Computed values

Calculations on an O atom (neighbours Ga at 1.87 Å (which has 5 O), Ga at 1.95 Å (6 O), Ga at 1.98 Å (5 O), Ga at 2.34 Å (4 O); 3.74 Å from the defect) at an O vacancy (charge 0; the missing O was bonded to 3 Ga; nearest metals Ga at 1.5 Å, Ga at 1.6 Å, Ga at 2.2 Å, Ga at 3.1 Å and Zn at 3.5 Å) in amorphous Ga-Zn oxide (Ga:Zn = 5:1) with r2SCAN ΔSCF (remark: not checked against measurements; a learned potential made the glass) yield a core-level O 1s binding-energy shift (relative to its element's mean in the defect-free film) of -0.19 eV. Calculations on a W atom (bonded to 6 C) of intact adsorbed W(CO)6 on fluorinated monoclinic HfO2(-111) surface (18.3 F/nm²) (adsorbed at an areal density of 0.76/nm²) with r2SCAN on r2SCAN+rVV10 geometries (remark: the surface is metastable, as it has a lower form; a bond of the surface opens) yield a Bader charge of W (ground state) of 1.58 e, a Bader charge of W (with the core hole, counting its charge) of 1.32 e and an adsorbate's gain of Bader electrons with the core hole (which overstates the charge transfer) of 0.06. Calculations on an extra Ru atom in amorphous Y2O3 (charge -1, Fermi level at mid-gap, mean over cells' lowest sites) with r2SCAN+rVV10 on r2SCAN geometries (remark: not checked against measurements; a learned potential made the glass; charge or spin leaves the guest in some cells; the glass settled further in some cells) yield a solution energy (against bulk Ru) of 4.62 eV and a solution energy (against a free Ru atom) of -2.05 eV. Calculations on an O atom (bonded to H and O, and to Ga of the surface) of intact adsorbed H2O2 on bare GaAs(110) (coverage 0.74 per nm²) with HSE06 ΔSCF on r2SCAN+rVV10 geometries (remark: not checked against measurements; at best metastable, as a reacted form is lower; less sure, as electrons probably drifted into a level that the hole pulls down) yield a core-level O 1s binding-energy shift (relative to O bonded to H and O in gaseous H2O2) of -1.83 eV. Calculations on S(C)-C(i) in 4H-silicon carbide (4H polytype, charge +1, spin 1/2, on the hexagonal site of C, about C1 symmetry, nucleus: Si with 4 C at 1.73 to 1.89 Å, 1.73 Å from the atom with the most spin) with HSE06 hybrid DFT yield a net spin on the atom (in its Voronoi cell) of 0.020 electrons, a net s spin on the atom (in its PAW sphere) of -0.003 electrons, a net p spin on the atom (in its PAW sphere) of -0.008 electrons and a net d spin on the atom (in its PAW sphere) of 0.016 electrons. With PBEsol on r2SCAN geometries, we obtain for Mn migration by the vacancy mechanism in NbAl3 (I4/mmm) (on Al's site, paired with a vacancy of Al) (remark: not checked against measurements) a solute-vacancy binding energy (positive if they attract) of -0.07 eV. Calculations on a surface N atom (bonded to H and Si, and to O of the adsorbate; 0.1 Å below the adsorbate-free surface's top heavy atom) beside reacted O2 (split into O (on N) and O (on Si)) on amorphous Si3N4 surface with F and NH densities of 4.3 and 4.3 nm⁻², respectively (adsorbed at an areal density of 0.86/nm²) with r2SCAN ΔSCF on r2SCAN+rVV10 geometries (remark: its lab check passed, but had no case like this; one small patch, and a learned potential made the glass; the surface is metastable, as it has a lower form; other products may be lower) yield a core-level N 1s binding energy (from the vacuum level of the adsorbate-free surface, calibrated to one measured line) of 405.09 eV, a core-level N 1s binding-energy shift (relative to the substrate's own line) of 2.27 eV, an initial-state part of the N 1s shift (relative to the substrate's own line) of 1.75 eV and a final-state (screening) part of the N 1s shift (relative to the substrate's own line) of 0.52 eV. Calculations on the reaction Al(C2H5)(Cp)* → Al(C2H5)* + (Cp)* on Al-terminated NiAl(100) with harmonic transition-state theory on RPBE//rev-vdW-DF2 yield a log10 of the backward rate constant in s⁻¹ (300 °C, per site at unit coverages) of -1.5. Calculations on H atom on Si-terminated IrSi(011) with axes b < a < c and a CH2CHCH2 precoverage of 2.5 nm⁻² (supercell area of 1.57 nm²) with rev-vdW-DF2 (remark: this method missed its lab check on clean surfaces) yield a formation energy (against H2(g)) of -0.61 eV and a change in adsorption energy from the clean surface (positive if weaker) of -0.25 eV. Calculations on a hexagonal wurtzite Al0.67Sc0.33N(0001) slab between the Ti-terminated (111) surfaces of two TiN electrodes shorted together (8 cation planes thick, ordered alloy with zigzag chains of the rarer cation, rock-salt TiN strained to fit the film, abrupt single-domain model, with W in place of the metal of the electrode's first plane at its top interface, polarized toward the top interface, at the interface that the polarization points away from) with r2SCAN+rVV10 (remark: not checked against measurements; the electrode is strained by up to 5.6%; an electrode reconstructed) yield an areal density of contacts from the film's N to the electrode's Ti of 25.3 per nm², a shortest length of contacts from the film's N to the electrode's Ti of 2.23 Å, a mean length of contacts from the film's N to the electrode's Ti of 2.29 Å, an areal density of contacts from the film's Al to the electrode's Ti of 14.5 per nm², a shortest length of contacts from the film's Al to the electrode's Ti of 2.61 Å and a mean length of contacts from the film's Al to the electrode's Ti of 2.86 Å. Calculations on a C atom (bonded to 2 H, N and C; C-N 1.46 Å, C-C 1.53 Å; one of 3 alike) of intact adsorbed Hf(NEtMe)4 on (2×2)-O/Ru(0001) (0.25 ML, hcp hollow) (adsorbed at an areal density of 0.57/nm²) with r2SCAN on r2SCAN+rVV10 geometries yield a Bader charge of C (ground state) of 0.41 e and a range of the initial-state C 1s shifts over the like atoms (highest less lowest) of 0.10 eV. With LAK on r2SCAN geometries, we obtain for an H atom (neighbours In at 1.84 Å (which has 5 O), In at 1.99 Å (5 O); nearest O at 2.46 and 2.52 Å) at an O vacancy holding one H (charge -1; as H on metal; the missing O was bonded to 1 In and 2 Ga; nearest metals Ga at 1.6 Å, Ga at 1.6 Å, In at 2.3 Å, In at 3.4 Å and Ga at 3.6 Å) in amorphous In-Ga mixed oxide with a molar In-to-Ga ratio of 1:1 (remark: such values missed their lab check, which had only other elements; a learned potential made the glass; metals trap two of the electrons, and in HSE06 such forms are almost never as stable as charge +1) a quadrupole coupling C_Q of ²H of 0.045 MHz and a field-gradient asymmetry η of 0.49. With PBE0-D3(BJ)/SMD//B3LYP-D4, we obtain for the aqueous cleavage of the Zr-O bond of Zr(OH)3-OZr(OH)3 (a cluster model of ZrO2) by water (3 further explicit waters, in pure water, hydrolysis) (remark: this method missed its lab check; includes the metal's uptake of water; the metal may hold too few waters; forms with a further bridge, which can be much lower, were left out) a Gibbs energy of the reactant complex relative to the separated reactants (25 °C) of -58.5 kJ/mol, a Gibbs energy of the transition state relative to the separated reactants (Zr-O breaks, 25 °C) of -12.7 kJ/mol and a Gibbs energy of the product complex relative to the separated reactants (25 °C) of -25.6 kJ/mol. Calculations on Ba(Cd) in zincblende cadmium sulfide with r2SCAN meta-GGA yield a unpaired electrons (charge +1) of 1 and a unpaired electrons (charge 0) of 0.0. With PBEsol on rescaled r2SCAN geometries, we obtain for an added oxygen atom in amorphous Mo36Si18N46 (single supercell, highest transition state along the optimal percolating route, d(Si) = 1.77 Å, d(Mo) = 2.04, 2.14, 2.37, 2.51, 2.61 Å, no ZPE) (remark: not checked against measurements; a most stable site has a host atom moved to another place, and a lower one may have been missed; for H in metallic glasses such barriers are mostly above the measured ones; a learned potential made the glass) an activation energy of diffusion of 3.22 eV. Calculations on the gas-phase protolysis TaH3(CH3O)2 + H2 → TaH4(CH3O) + CH3OH with ωB97X-D3(BJ) yield a Ta-O distance (reacting bond in the first reactant) of 1.86 Å, a Ta-O Mayer bond order (reacting bond in the first reactant) of 1.14, a Hirshfeld charge on the Ta in the first reactant of 0.59 e, a H-H distance (reacting bond in the second reactant) of 0.76 Å and a H-H Mayer bond order (reacting bond in the second reactant) of 1.00. Calculations on an N atom (bonded to 4 Ga at 1.91 to 1.96 Å; 3.2 Å from the defect's centre; 1.6 Å into the GaN from the interface at the Ga face (0001) of GaN) at an N vacancy with added O (charge +1; 1.6 Å into the GaN from the interface at the Ga face (0001) of GaN) in a stack of coherent epitaxial film of Al0.25Ga0.75N on the (0001) surface of GaN with HSE06 hybrid DFT (remark: one small model of the interface; the alloy is an ordered stand-in) yield an intrinsic-atomic-orbital (IAO) charge of N (ground state) of -0.85 e. With LAK on r2SCAN geometries, we obtain for an In atom (with a share of the trapped electrons; neighbours O at 2.17, 2.24, 2.25 and 2.26 Å; nearest metal In at 2.86 Å; 1.8 Å from the defect) at an O vacancy with one H 2.1 Å away (charge -1; as H on metal; the missing O was bonded to 3 In; the metals nearest to the vacant site are In at 1.7 Å, In at 1.8 Å, In at 2.2 Å, In at 3.6 Å and In at 3.9 Å) in amorphous In-Zn mixed oxide with a molar In-to-Zn ratio of 5:1 (remark: such values missed their lab check, which had only other elements; a learned potential made the glass; the structure isn't a minimum in HSE06; metals trap two of the electrons, and in HSE06 such forms are almost never as stable as charge +1; the sign means little, as η is near 1) a quadrupole coupling C_Q of ¹¹⁵In of -187 MHz and a field-gradient asymmetry η of 0.97. Calculations on an O atom (bonded to 2 In, 1 Ga and 1 Zn; 3.20 Å from the defect) at an O vacancy with one H 4.3 Å away (charge -1; as H on metal; the missing O was bonded to 2 In and 2 Zn; the metals nearest to the vacant site are In at 1.7 Å, Zn at 1.9 Å, Zn at 2.0 Å, Zn at 2.6 Å and Zn at 3.3 Å) in In-Ga-Zn oxide (amorphous, 1:1:2 metal atomic ratio) with LAK on r2SCAN geometries (remark: such values missed their lab check; a learned potential made the glass; it may ionize in a larger cell; metals trap two of the electrons, and in HSE06 such forms are almost never as stable as charge +1; includes a lasting rearrangement of the glass) yield a quadrupole coupling C_Q of ¹⁷O of 2.09 MHz. Calculations on the reaction Hf* + 4 F* + Si(CH3)3(OCH3)(g) → HfF3(OCH3)(g) + SiF(CH3)3(g) at the added Hf atom (originally bonded to 6 F) on HfF4(100) with one added HfF4 unit (1.52 nm² cell) with RPBE//r2SCAN+rVV10 (remark: r2SCAN+rVV10 missed its lab check on which materials etch) yield an overall reaction energy per atom removed of -0.32 eV. With HSE06 on r2SCAN geometries, we obtain for a Ga atom (bonded to 4 O at 1.79 to 1.88 Å) in In-Ga-Zn oxide (amorphous, 2:3:1 metal atomic ratio) (melt-quench model no. 7, without defects) (remark: such values missed their lab check; a learned potential made the glass) a quadrupole coupling C_Q of ⁷¹Ga of -18.2 MHz. Calculations on MoO2I2* → MoO2I* + I* on Mo(110) precovered with 14.3 Zn/nm² (supercell area of 1.12 nm²) with r2SCAN+rVV10//rev-vdW-DF2 (remark: the same calculation in rev-vdW-DF2 missed its lab check on clean surfaces' barriers) yield an energy of the transition state relative to the gas-phase reactant of -2.18 eV and an energy of the transition state less that on the clean surface, both relative to the gas of 4.44 eV. With transition-state theory on RPBE, we obtain for a single Co adatom on Ir(111) with a quarter monolayer of Cl (remark: not checked against measurements; it has partly or wholly broken a bond of the surface; the added element's arrangement is assumed; the prefactor is assumed, and may be tenfold off) a rate per path of hopping in the easiest direction (25 °C) of 7.2e+07 s⁻¹, a rate per path of hopping in the easiest direction (100 °C) of 8.9e+08 s⁻¹, a rate per path of hopping in the easiest direction (250 °C) of 1.7e+10 s⁻¹ and a rate per path of hopping in the easiest direction (400 °C) of 9.1e+10 s⁻¹. Calculations on the bimolecular gas-phase exchange GaH2(CH3) + BH3 → GaH3 + BH2CH3 with collision-limit rate theory on ωB97M-V//ωB97X-D3(BJ) (remark: not checked against measurements; no saddle was found, and the real rate may be far lower; the pair may be trapped as a complex) yield a log10 of an upper bound on the rate constant in cm³ molecule⁻¹ s⁻¹ (100 °C, high-pressure limit) of -9.2, a log10 of an upper bound on the rate constant in cm³ molecule⁻¹ s⁻¹ (200 °C, high-pressure limit) of -9.1, a log10 of an upper bound on the rate constant in cm³ molecule⁻¹ s⁻¹ (300 °C, high-pressure limit) of -9.1 and a log10 of an upper bound on the rate constant in cm³ molecule⁻¹ s⁻¹ (400 °C, high-pressure limit) of -9.1. Calculations on an In vacancy near the interface of Al2O3 on In-terminated InP(001) (distance into InP from interface 1 of 1.2 Å, interface 1 being the upper (001) face of InP with cation termination, against Al2O3, neighbours 2 O + 2 P) with HSE06 hybrid DFT (remark: one site in one model; the defect moves or rebonds away from this site; a charge may be bound only by the small cell) yield a net spin moment (charge state +3) of 0.00 μB and a shortest distance across the vacancy, O-P (charge state +3) of 1.57 Å. With r2SCAN meta-GGA, we obtain for a Ga atom (bonded to 5 O; 3.57 Å from the defect) at an O vacancy holding one H (charge +1; as H on metal; the missing O was bonded to 3 Ga; nearest metals Ga at 1.6 Å, Ga at 2.8 Å, Ga at 3.0 Å, Ga at 3.1 Å and Ga at 3.3 Å) in glassy Ga2O3 (remark: such values missed their lab check; a learned potential made the glass) a quadrupole coupling C_Q of ⁷¹Ga of 10.8 MHz and a field-gradient asymmetry η of 0.69. With rev-vdW-DF2, we obtain for a single Co adatom on α-cristobalite SiO2(101) with 4.9 NH2 per nm² (without surface reaction) (remark: the same calculation in r2SCAN+rVV10 missed its lab check; the surface is metastable, as it has a lower form) a binding energy against the free atom (positive if bound) of 1.84 eV. With r2SCAN-D4//ωB97X-D3(BJ), we obtain for the product complex of the gas-phase abstraction Cu(acac)2 + O → Cu(CH3C(O)CHC(CH2)O)(acac) + OH (quartet; acac: acetylacetonate) (remark: not checked against measurements) an enthalpy at 298 K relative to the separated reactants of -98.3 kJ/mol. With RPBE//r2SCAN+rVV10, we obtain for the reaction N2H4(g) → NH2* + NH2* (dissociative adsorption; NH2 goes to the Ga atom and NH2 to the N atom) at two top atoms that face each other across a trough (bare Ga and bare N) on clean (10-10)-oriented GaN surface (1.32 nm² supercell) (remark: not checked against measurements) an adsorption energy before reaction (negative if bound) of -1.23 eV and a reaction energy (from the separated reactants to the product) of -0.87 eV. With HSE06 ΔSCF on r2SCAN+rVV10 geometries, we obtain for a Cl atom (bonded to Si, and to Zr of the surface; Cl-Si 2.20 Å, Cl-surface Zr 2.71 Å) of intact adsorbed SiHCl3 on bare monoclinic ZrO2(-111) (coverage 0.75 per nm²) (remark: not checked against measurements; at best metastable, as a reacted form is lower) a core-level Cl 2p3/2 binding-energy shift (relative to Cl bonded to Si in gaseous SiHCl3) of -2.05 eV. Calculations on an O atom (bonded to 2 In and 1 Zn; 3.50 Å from the defect) at an O vacancy (charge +2; the missing O was bonded to 2 In, 1 Ga and 1 Zn; nearest metals Zn at 2.3 Å, In at 2.5 Å, In at 2.7 Å, Ga at 2.9 Å and In at 3.1 Å) in amorphous In-Ga-Zn oxide (In:Ga:Zn = 3:1:1) with r2SCAN meta-GGA (remark: not checked against measurements; a learned potential made the glass; without the cell's charged background, about 0.2 eV higher per unit of positive charge; with the core hole its sign may differ) yield an initial-state O 1s binding-energy shift (relative to its element's mean in the defect-free film) of -0.43 eV and an initial-state O 1s binding-energy shift (relative to the same atom without the defect) of 0.16 eV. With r2SCAN+rVV10, we obtain for the band of the rock of CH3 bonded to N (the 2nd highest in wavenumber of 3 such; 3 modes per cell) at the reacting site after the step O-H* + Hf(NMe2)4 → O-Hf(NMe2)3* + HNMe2 on Si0.5Ge0.5(100), dimers OH-terminated on Si and H-terminated on Ge, alternating sides along the row (1.2 nm² surface cell) (remark: one random arrangement of the alloy; the product may have lower forms) a harmonic wavenumber (intensity-weighted mean) of 1148 cm-1 and a harmonic wavenumber with D in place of H of 923 cm-1.